{"formula": "Tl2SeO4", "sg": "Pnma", "xc": "r2SCAN", "theoretical direct band gap [eV]": 3.82, "theoretical Eg (with SOC) [eV]": 3.63}
{"formula": "orthorhombic CsOsWO6", "sg": "Imma", "xc": "r2SCAN", "me* along a [m_0]": 0.37, "me* along c [m_0]": 1.4, "electron effective mass along [010] [m_0]": 2.6}
{"formula": "monoclinic RbEuBeF6", "sg": "P2_1/m", "xc": "r2SCAN", "ΔHf [eV/atom]": -3.7}
{"formula": "ZnIn2Te2Se2", "sg": "C2", "xc": "r²SCAN+rVV10", "cell volume per atom [A^3/atom]": 30}
{"formula": "Mg3WN3", "sg": "Cmcm", "xc": "r2SCAN", "optical dielectric constant (real part, 633 nm)": 8.7, "ε2 at 633 nm": 6.4}
{"formula": "tetragonal Ti5VFe4", "sg": "P4/mmm", "xc": "r2SCAN", "remark": "metallic, and in good metals electrons carry most of the heat", "B/G": 1.80, "speed of sound (longitudinal) [km/s]": 6.93, "shear wave velocity [km/s]": 3.92, "average elastic wave velocity vm [km/s]": 4.36, "Debye characteristic temperature [K]": 548, "minimal lattice thermal conductivity (k_min) [W m-1 K-1]": 1.5}
{"formula": "rhombohedral BaZn(CO3)2", "sg": "R-3", "xc": "r2SCAN", "B/G": 3.03, "speed of sound (longitudinal) [km/s]": 5.20, "shear wave velocity [km/s]": 2.49, "average elastic wave velocity vm [km/s]": 2.80, "Debye characteristic temperature [K]": 360, "minimal lattice thermal conductivity (k_min) [W m-1 K-1]": 1.1}
{"formula": "tetragonal TiTaMn2", "sg": "P4/mmm", "xc": "r2SCAN", "CIELAB lightness": 79, "CIELAB a* (+ red, − green)": -2, "CIELAB yellow-blue coordinate b*": -3, "chroma C*": 3}
{"formula": "monoclinic Na3Sr2NbSe6", "sg": "C2/m", "xc": "r²SCAN+rVV10", "density-of-states mass of conduction electrons [m_0]": 1.8, "effective DOS Nc (T = 300 K) [cm^-3]": 6.2e+19, "energy distance from the lowest conduction band to the next [eV]": 0.13, "mh* [m_0]": 0.92, "DOS effective mass m*_DOS (holes) [m_0]": 2.8, "valence band effective density of states Nv at 300 K [cm^-3]": 1.2e+20}
{"formula": "rhombohedral Mg4HgS5", "sg": "R3m", "xc": "r2SCAN", "VB1–VB2 splitting [eV]": 0.00}
{"formula": "monoclinic Sc6P3SeS2", "sg": "C2/m", "xc": "r2SCAN", "G-modulus [GPa]": 68.7, "modulus of elasticity [GPa]": 167, "Poisson ratio": 0.22, "mass density [g/cm^3]": 3.73, "bulk modulus (K) [GPa]": 98.7, "universal anisotropy index A^U": 0.35}
{"formula": "CaV2O6", "sg": "C2/c", "xc": "r2SCAN", "bandgap (r2SCAN, SOC not included) [eV]": 3.52}
{"formula": "cubic Cs2NaLuF6", "sg": "Fm-3m", "xc": "r²SCAN shifted to the HSE06 gap", "direct optical absorption onset E_onset at 10 μm⁻¹ [eV]": 10.52, "direct absorption coefficient at 589 nm [per μm]": 0.00, "ideal solar conversion efficiency of a 0.5 micron thick PV cell without phonon-assisted absorption [%]": 0.0}
{"formula": "triclinic Hg2CdF8", "sg": "P-1", "xc": "r²SCAN+rVV10", "cell volume per atom [A^3/atom]": 14}
{"formula": "triclinic Rb2MoAs2O9", "sg": "P-1", "xc": "r2SCAN", "C45 [GPa]": 3.2, "C46 [GPa]": 2.7, "C56 [GPa]": 0.1}
{"formula": "Rb3CeSm3Se8", "sg": "R-3m", "xc": "r²SCAN+rVV10 shifted to the HSE06 gap", "refractive index in the long-wavelength limit": 2.27, "electronic contribution to the dielectric constant": 5.15, "refractive index at 589 nm": 2.52, "optical birefringence (λ → ∞)": 0.206, "birefringence at 589 nm": 0.382, "direct optical absorption onset E_onset at 1 μm⁻¹ [eV]": 2.34}
{"formula": "Mg2Ir2Al", "sg": "Immm", "xc": "r2SCAN", "unscreened Drude plasma energy [eV]": 4.47, "minimum Drude plasma frequency over polarization directions [eV]": 3.58, "lowest volume plasmon energy Ep [eV]": 18.52, "quasi-static Q_LSPR (−ε1/ε2) at 633 nm": 0.08, "solar absorptance αs (opaque) [%]": 44, "T_lum (film thickness 10 nm) [%]": 26}
{"formula": "orthorhombic La2Cu2In", "sg": "Pbam", "xc": "r2SCAN", "In 5s orbital occupancy per atom": 1.2, "centre of gravity of the occupied In 5s states with respect to the Fermi energy [eV]": -5.36, "In 5p orbital occupancy per atom": 2.2, "centre of gravity of the occupied In 5p states with respect to the Fermi energy [eV]": -1.55}
{"formula": "trigonal La2SeS2", "sg": "P-3m1", "xc": "r²SCAN+rVV10", "ΔE_hull [meV atom⁻¹]": 34, "cohesive energy [eV/atom]": 5.92, "mass density [g/cm^3]": 5.03}
{"formula": "monoclinic C10H14O4", "sg": "C2", "xc": "r²SCAN+rVV10", "C–H nearest-neighbor distance [Å]": 1.09, "C–O nearest-neighbor distance [Å]": 1.40}
{"formula": "Na2SrCeS4", "sg": "P2/m", "xc": "r2SCAN", "density-of-states mass of conduction electrons [m_0]": 35, "effective DOS Nc (T = 300 K) [cm^-3]": 5.1e+21, "energy distance from the lowest conduction band to the next [eV]": 0.00, "mh* [m_0]": 1.8, "DOS effective mass m*_DOS (holes) [m_0]": 4.3, "valence band effective density of states Nv at 300 K [cm^-3]": 2.3e+20}
{"formula": "C16H12Ca3N2O16", "sg": "P-1", "xc": "r²SCAN+rVV10", "hole mass mh at 14 degrees from [110] [m_0]": 4.0, "hole mass mh at 26 degrees from [1−10] [m_0]": 12, "hole effective mass at 15 degrees from the direction perpendicular to the ab plane [m_0]": 19}
{"formula": "Rb2MnCl4F2", "sg": "I4/mmm", "xc": "r²SCAN+U+rVV10", "ΔHf [eV/atom]": -2.1}
{"formula": "orthorhombic Sr2CuN", "sg": "Cmcm", "xc": "r2SCAN", "absorptive part of the interband relative permittivity at 3 eV": 6.3, "absorptive part of the interband relative permittivity at 5 eV": 3.1}